According to MACE-MPA-0 (machine-learned potential), Ca3IrAl3Si2 (P-62m, hexagonal) has a bulk modulus of 79 GPa.
According to LDA, CrCdInF6 (P312, trigonal) (remark: doubtful: it relaxed to a cell whose proportions differ from the given one's by over 8%) has a volume of 16 Å³/atom.
According to vdW-DF3-opt2, TaWMoRh (P4mm, tetragonal) has a formation energy of -0.1 eV/atom.
According to rev-vdW-DF2+SOC, PtMn (P4/mmm, tetragonal) (+1.6% uniaxial strain along [001]) has a magnetic moment of 0.0 μB/atom.
At the PBEsol level, LaNbSe4 (I4_1/a, tetragonal) shows an electron effective mass of 1.50 m_e.
At the optPBE-vdW level, HfWTi2C4 (Pmmm, orthorhombic) shows a formation energy of -0.8 eV/atom.
According to HSE06, ordered WSe0.25Te1.75 (Cm, monoclinic) (-0.8% uniaxial strain along [001]) has a calculated band gap of 1.2 eV.
At the vdW-DF-cx level, BaCu2GeS3Se (P1) shows an electron effective mass of 0.48 m_e.
According to TPSS, Ta4C3O (Pm-3m, cubic) (remark: doubtful: it includes the strain energy of another functional's geometry) has a formation energy of -0.8 eV/atom.
At the MN12-L level, RuNi2Cu (P-6m2) (+1% biaxial strain in the (11-20) plane) shows a density of states within about 0.2 eV of the Fermi level of 0.893 states/eV per atom and a mean Fermi velocity of 3.812 10⁵ m/s.
At the r2SCAN+SOC level, Cd2Zn3S4Se (R3m, rhombohedral) shows a calculated smallest direct gap of 1.754 eV.
According to r2SCAN+D3(BJ)-ATM, Na6OTe2 (Fm-3m) has a hole mass (harmonic mean over directions) of 1.527 m_e.
At the HSE06 level, Ba2IrZnN (P4/mmm, tetragonal) (-2% uniaxial strain along [110]) shows a calculated band gap of 0.0 eV.
At the PBEsol level, ScGaAl2N4 (P3m1) (at 6 GPa) shows a lowest optical phonon at the zone centre (negative if imaginary) of 108.5 cm⁻¹, a mean lattice thermal conductivity at 300 K of 72.90 W/(m K), a lattice thermal conductivity across the c axis at 300 K of 92.96 W/(m K), a lattice thermal conductivity along the c axis at 300 K of 32.78 W/(m K) and a mean lattice thermal conductivity at 300 K with a single isotope of each element of 74.71 W/(m K).
According to rigid-ion Morse (force field), ordered Sn0.5Si0.5O2 (Pmmm, orthorhombic) (remark: without LO-TO splitting) has a highest zone-center phonon of 989 cm-1.
At the PBEsol level, AgInCl4 (I-4, tetragonal) (at 3 GPa) (remark: without LO-TO splitting) shows a highest zone-center phonon of 321 cm-1.
According to LDA (VWN), GaMg2Ge (R3m, rhombohedral) has a density of states within about 0.2 eV of the Fermi level of 0.405 states/eV per atom and a mean Fermi velocity of 7.894 10⁵ m/s.
At the HSE06 level, InAl3AsSb3 (R3m, rhombohedral) shows a bulk modulus of 57 GPa.
According to r2SCAN, Zn3CdSSe2Te (P1, triclinic) (-0.8% uniaxial strain along [001]) has a static dielectric constant of 10.
At the r2SCAN level, Sr2AlO4 (I4/mmm, tetragonal) shows a lattice constant a of 3.784 Å, a lattice constant c of 12.53 Å, a density of 4.928 g/cm³ and a mean distance to the nearest neighbour of 2.086 Å.
At the MS-B86bl level, Cd3HgS3Se (R3m, rhombohedral) shows an electron effective mass of 0.09 m_e.
According to HISS, SrThF6 (Fm-3m, cubic) has a lowest optical phonon at the zone centre (negative if imaginary) of 35.50 cm⁻¹.
According to rev-vdW-DF2, MgZn4S3Te2 (Imm2, orthorhombic) (+2% uniaxial strain along [100]) has a calculated band gap of 1.0 eV.
According to HSE06, ordered Sn0.5Ge0.5O2 (I4_1md, tetragonal) (remark: doubtful: it includes the strain energy of another functional's geometry) has an energy of mixing from GeO2 and SnO2 in the P42/mnm structure of 49.54 meV/atom.
At the PBEsol level, BeS (P42/mnm) (+4.5% biaxial strain in the (001) plane, other dimensions held) shows an energy relative to the unstrained cell of 33.34 meV/atom and a mean in-plane stress, positive in tension of 7.651 GPa.
According to HSE03, MgTiAg4 (Cmmm) has a density of states within about 0.4 eV of the Fermi level of 0.385 states/eV per atom.
According to PET-MAD-S 1.6 (machine-learned potential), Cs2ZnF4 (I4/mmm, tetragonal) has a shear modulus (Hill average) of 15.82 GPa, a Young's modulus (Hill average) of 41.42 GPa, an elastic constant C11 of 63.46 GPa, an elastic constant C12 of 27.06 GPa, an elastic constant C13 of 22.25 GPa and an elastic constant C33 of 56.63 GPa.
At the vdW-DF-C09 level, NbIrLi (P-62m, hexagonal) (remark: doubtful: it includes the strain energy of another functional's geometry) shows a formation energy of -0.2 eV/atom.
At the PBEsol level, HfCu4Au (F-43m) shows a formation energy of -0.3 eV/atom.
At the r2SCAN level, Ag2HgSnS4 (I-42m, tetragonal) shows an electron effective mass of 0.07 m_e.
According to r2SCAN+rVV10, Sr2CaSb2 (Cmc2_1, orthorhombic) has a hole mass (harmonic mean over directions) of 0.644 m_e.
According to r2SCAN+D3(BJ), Sb2SSe2 (C2/m) has a lattice constant a of 6.894 Å, a lattice constant b of 3.978 Å, a lattice constant c of 9.793 Å, a density of 5.517 g/cm³, a mean distance to the nearest neighbour of 2.799 Å and a mean distance from Se to its 3 nearest neighbours of 2.778 Å.